{"formula": "Al4CuNiPt2", "sg": "#65", "xc": "HISS+SOC", "calculated band-gap energy [eV]": 0.0}
{"formula": "Al3As2Bi5In4", "sg": "#160", "case": "with the lattice vectors of In4Al3As2Sb5", "xc": "DFT-HSE06", "calculated band-gap energy [eV]": 0.0}
{"formula": "Cl6HfLi2", "sg": "#148", "case": "[11-20] axis strained uniaxially by -3%", "xc": "DD-r²SCANH", "calculated band-gap energy [eV]": 7.3}
{"formula": "ordered Sr0.5Ca0.5O2", "sg": "#5", "case": "under biaxial strain of +1.5% in the (001) plane", "xc": "DFT-HSE06", "calculated band-gap energy [eV]": 5.1}